C5Nb3Ta2 (space group R-3m, #166) was studied in r2SCAN meta-GGA, where its lattice parameter along the a axis equals 3.164 Å and its cell parameter along the c axis equals 38.75 Å.
Within MACE-MPA-0 (machine-learned potential), the (11-20) face of SSeZn2 (space group R3m, #160) (7.8-Å-thick slab) is found to have a surface energy σ of 0.34 J/m^2.
GeO4Sn (space group I-4m2, #119) was studied in DFT (PBEsol), where its E_f equals -1.66 eV per atom.
Within EAM (force field), the (001) surface of WMo2 (space group Fmmm) (19.9 Å film) is found to have a surface energy σ of 2.06 J/m^2.